DFT results

r2SCAN+rVV10 gives the etch step (*O)Si(OH)3 + H3PO4(g) → *OH + Si(OH)3(OPO(OH)2)(g) (H3PO4 breaking the last Si-O back bond; once the site has reacted with 2 H2O) on hydroxylated (101) face of α-cristobalite (SiO2) bearing 4.9 Q³ silanols per nm² (1.63 nm² cell) a vacuum-referenced highest occupied eigenvalue of the slab prior to the step of -8.26 eV, a LUMO level of the slab before the etch step (E_vac = 0) of -1.62 eV, a top of the slab's occupied states relative to vacuum at the end of the step, with any evolved gas removed of -7.75 eV and a bottom of the slab's unoccupied states relative to vacuum at the end of the step, with any evolved gas removed of -1.31 eV. HSE06//r2SCAN+rVV10 predicts that initially bare Si(100), with buckled dimers (p(2×2)), after adsorbing 3.4 HF per nm² (1.18 nm² cell) (remark: r2SCAN+rVV10 missed its lab check on level shifts) has a vacuum-referenced valence-band maximum (VBM) of the slab of -6.25 eV and a LUMO level of the slab relative to vacuum of -4.47 eV.